Ga dangling bond (backed by three N) with Ge in place of the Ga near the interface of SiO2 on the polar faces of GaN, 0.7 Å into the GaN from interface 1, the Ga face, (0001), of GaN against SiO2 / HSE06 (remark: one site in one model; this method missed its lab check) / isotropic 73Ge hyperfine splitting constant of the atom bearing the most spin density, in the +1 charge state: -481.2 MHz